Calculated properties

| Formula | Space group | Functional | Remark | Result |
|---|---|---|---|---|
| V3S4 (trivanadium tetrasulfide) | C2/m | DFT (r2SCAN) | may be too low, without LO-TO splitting | phonon cut-off frequency ν_max 398 1/cm |
| WOI3 | P42/mnm | r²SCAN+U+rVV10 | may be too low, without LO-TO splitting | phonon cut-off frequency ν_max 829 1/cm |
| Fe3C-type Pd3Si | - | DFT (r2SCAN) | - | phonon cut-off frequency ν_max 393 1/cm; average phonon frequency ⟨ω⟩ 180 1/cm; T_D derived from the average phonon frequency 344 K; largest phonon band gap 86 1/cm; energy of zero-point lattice vibrations 33.4 meV per atom; c_V(298 K) 0.266 kJ/(kg K) |
| GdRh3C | Pm-3m | DFT (r2SCAN) | may be too low, without LO-TO splitting | phonon cut-off frequency ν_max 600 1/cm |
| Ag3HfF8 | Pm-3m | DFT (r2SCAN) | has imaginary modes; may be too low, without LO-TO splitting | phonon cut-off frequency ν_max 509 1/cm |
| La2CuAlS5 | Cmc21 | DFT (r2SCAN) | - | phonon cut-off frequency ν_max 443 1/cm; highest zone-centre LO frequency 443 1/cm; average phonon frequency ⟨ω⟩ 202 1/cm; T_D derived from the average phonon frequency 387 K; largest phonon band gap 16 1/cm; energy of zero-point lattice vibrations 37.5 meV per atom |
| BaSrAuSb | F-43m | r²SCAN+rVV10 | - | phonon cut-off frequency ν_max 138 1/cm; highest zone-centre LO frequency 138 1/cm; average phonon frequency ⟨ω⟩ 75 1/cm; T_D derived from the average phonon frequency 144 K; largest phonon band gap 7 1/cm; energy of zero-point lattice vibrations 14.0 meV per atom |
| C2H8CaO6P2 | C2/c | r²SCAN+rVV10 | - | phonon cut-off frequency ν_max 3144 1/cm; average phonon frequency ⟨ω⟩ 973 1/cm; T_D derived from the average phonon frequency 1867 K; largest phonon band gap 1484 1/cm; energy of zero-point lattice vibrations 181.0 meV per atom; c_V(298 K) 0.979 kJ/(kg K) |
| YWN3 | P21/m | DFT (r2SCAN) | - | phonon cut-off frequency ν_max 964 1/cm; highest zone-centre LO frequency 964 1/cm; average phonon frequency ⟨ω⟩ 393 1/cm; T_D derived from the average phonon frequency 754 K; largest phonon band gap 0 1/cm; energy of zero-point lattice vibrations 73.1 meV per atom |
| ordered HgGeAs0.5P1.5 | C2 | DFT (r2SCAN) | may be too low, without LO-TO splitting | phonon cut-off frequency ν_max 372 1/cm |
| norbergite (Mg3SiO4F2) | - | DFT (r2SCAN) | - | phonon cut-off frequency ν_max 1057 1/cm; highest zone-centre LO frequency 1057 1/cm; average phonon frequency ⟨ω⟩ 426 1/cm; T_D derived from the average phonon frequency 818 K; largest phonon band gap 184 1/cm; energy of zero-point lattice vibrations 79.3 meV per atom |
| NaDyPd6O8 | Pm-3 | DFT (r2SCAN) | may be too low, without LO-TO splitting | phonon cut-off frequency ν_max 597 1/cm |
| CrPSe3S | C2/m | r²SCAN+rVV10 | - | phonon cut-off frequency ν_max 509 1/cm; highest zone-centre LO frequency 504 1/cm; average phonon frequency ⟨ω⟩ 216 1/cm; T_D derived from the average phonon frequency 415 K; largest phonon band gap 97 1/cm; energy of zero-point lattice vibrations 40.2 meV per atom |
| Ba2ScAlTe5 | Cmc21 | r²SCAN+rVV10 | - | phonon cut-off frequency ν_max 358 1/cm; highest zone-centre LO frequency 358 1/cm; average phonon frequency ⟨ω⟩ 119 1/cm; T_D derived from the average phonon frequency 229 K; largest phonon band gap 31 1/cm; energy of zero-point lattice vibrations 22.2 meV per atom |
| CdI2-type zirconium ditelluride | - | r²SCAN+rVV10 | may be too low, without LO-TO splitting | phonon cut-off frequency ν_max 225 1/cm |
| ScTaO4 (scandium tantalate) | P21/c | DFT (r2SCAN) | - | phonon cut-off frequency ν_max 865 1/cm; average phonon frequency ⟨ω⟩ 371 1/cm; T_D derived from the average phonon frequency 712 K; largest phonon band gap 22 1/cm; energy of zero-point lattice vibrations 69.0 meV per atom; c_V(298 K) 0.389 kJ/(kg K) |